Simulation summary

Compound  Symmetry  Method  Result
Co3AgAl4  Im-3m  EAM (force field)  lowest optical phonon at the zone centre (negative if imaginary) -100.2 cm⁻¹
LaSiTe3  P-31m  MACE-MPA-0+D3(BJ) (machine-learned potential)  shear modulus (Hill average) 9.54 GPa; Young's modulus (Hill average) 24.49 GPa; elastic constant C11 50.18 GPa; elastic constant C12 14.89 GPa; elastic constant C13 9.11 GPa; elastic constant C33 20.68 GPa